Calculated properties

r2SCAN meta-GGA gives Pt3PdSr2Si4 (space group P-4m2) an imaginary part of the dielectric constant due to interband transitions at 3 eV of 6.7 and an imaginary part of the dielectric constant due to interband transitions at 5 eV of 5.8.